Compound; Space group; System; Theory; Remark; Result
Be₄GeSi₂BC₃N; No. 160; -; r2SCAN; -; volume per atom 9 Å^3/atom
Rh₅Cu₃Be₈; No. 221; -; r2SCAN; -; "modulus of rigidity 107 GPa; Young's modulus of elasticity 271 GPa"
VPtB₃; No. 63; (131) face; PBEsol; -; specific surface energy 1.4 J m⁻²
Ni₃Ga₃Al; No. 160; -; r2SCAN; -; formation energy -0.4 eV atom⁻¹
RbAg₂Se₂; No. 164; (011̄1) face; r2SCAN; -; "adsorption energy of COOH calculated with the r²SCAN functional -1.09 eV; adsorption energy of HCOO calculated with the r²SCAN functional -0.09 eV; ΔEad(COOH) − ΔEad(HCOO) from DFT with r²SCAN -1.000 eV"
ZrVIr; No. 38; (120) face; r2SCAN; -; specific surface energy 2.6 J m⁻²
KTi₃Sn₂Sb₃; No. 191; -; r²SCAN+rVV10; -; volume per atom 26 Å^3/atom
KTi4N5; R-3m; -; r2SCAN; -; net magnetization 0.0 μ_B/atom
SrZrSb; P4/nmm; -; r²SCAN+rVV10; the magnetic order is undecided; "maximum magnetic moment on an individual atom 0.12 μB; saturation magnetic polarisation Js 0.00 T; magnitude of the spin polarization at the Fermi level 0.00 %; energetic preference for ferromagnetism over the lowest-lying alternative ordering -1 meV per magnetic atom"
In₂Rh₂O₇; No. 227; (111) face, slab: large; r2SCAN; -; "O adsorption energy (r2SCAN) 2.14 eV; adsorption energy of OOH calculated with the r²SCAN functional 3.13 eV; r²SCAN adsorption energy difference ΔE_O − ΔE_OOH -0.99 eV"
ordered Al₂PI₁.₆₂₅Br₁.₃₇₅; No. 1; -; r2SCAN; -; net magnetization 0.0 μ_B/atom
Cs₅Ca₂As₂; No. 139; -; r²SCAN+rVV10; -; "density 2.96 g/cm^3; E_coh 2.28 eV atom⁻¹; density of states at the Fermi level 0.42 per eV per atom"